HSE06 gives a Co interstitial defect in polar orthorhombic HfO2 (space group Pca2_1, no. 29) (remark: this charge state isn't settled) a distance from the Co atom to its nearest neighbour, O (charge -2) of 1.98 Å and a distance from the Co atom to its nearest neighbour, O (charge -3) of 1.98 Å.
HSE06 predicts that a Co-for-Ga substitution in α-Ga2O3 (remark: this charge state isn't settled) has a distance from the Co atom to its nearest neighbour, O (charge -1) of 2.00 Å and a displacement of the Co atom from the lattice site (charge -1) of 0.05 Å.